Calculated properties

Crystal	Symmetry	Case	Theory	Remark	Result
W2As3	C2/m	(100) facet	RPBE	-	adsorption energy of H by RPBE 0.21 eV
Al2Sr3O6	I4/mmm	(001) facet	band alignment in G0W0 (on r2SCAN's bands)	-	ionisation energy by G0W0 at the most stable face 5.25 eV; electron affinity by G0W0 at the most stable face 0.67 eV
BaPtSi3	I4mm	(103) surface	r2SCAN	-	surface energy 0.89 J/m2
Cu4Ba3As4	C2/m	-	r2SCAN	-	density 6.14 g/cm³; energy above competing phases 21 meV/atom; cohesive energy 3.77 eV/atom; states at Fermi level 0.16 per eV per atom
La2SbO	P4/nmm	-	r2SCAN	-	net moment 0.00 μB/atom
Ca3Au2Bi2	Cmmm	-	r2SCAN	-	bulk modulus 49 GPa
pyrochlore Ta2Cd2O7	-	(211) facet	band alignment in G0W0 (on r2SCAN's bands)	a learned potential puts a cut that couldn't be used 0.13 J/m² lower	electron affinity by G0W0 3.71 eV; margin for making hydrogen at pH 7 by G0W0 0.31 eV; margin for making oxygen at pH 7 by G0W0 2.30 eV; limiting margin for splitting neutral water by G0W0 at the most stable face 0.31 eV
Hf5Se4	I4/m	-	r2SCAN	-	volume 21.2 Å³/atom